Calculated properties

Formula	Space group	Case	Functional	Remark	Result
FeNi2O4	Fd-3m	+1.5% equibiaxial strain in (001)	WC	doubtful	density of states within about 0.4 eV of the Fermi level 0.765 states/eV per atom; energy relative to the unstrained cell 1.198 meV/atom; mean in-plane stress, positive in tension 1.688 GPa
InGaAlAs3	Cm	under uniaxial strain of +1% in the [001] direction, other dimensions fixed	PBEsol	-	mean electron mass 0.03 m_e
W3MoO12	I4mm	under 2 GPa pressure	r2SCAN	doubtful	hole mass (harmonic mean over directions) 1.605 m_e
PtPdNi2Ge4	Pm	+1.2% equibiaxial strain in (001)	PBE	-	theoretical band gap 0.00 eV